According to LDA, MoSeTe (P6₃mc, No. 186) has a hole mass (harmonic mean over directions) of 1.102 m_e. According to SCAN, CsTlTiF₆ (P3m1, No. 156) (remark: doubtful) has a hole mass (harmonic mean over directions) of 2.658 m_e. At the PBEsol level, Sc2AlN3 (P21/m) shows a hole mass (harmonic mean over directions) of 0.430 m_e, a shear modulus (Hill average) of 155.7 GPa, a Young's modulus (Hill average) of 378.6 GPa and a highest zone-centre vibration of the computed cell of 704.1 cm⁻¹. At the PBE level, Al₃Ga₂P₃As₂ (Cm, No. 8) shows a hole mass (harmonic mean over directions) of 0.245 m_e.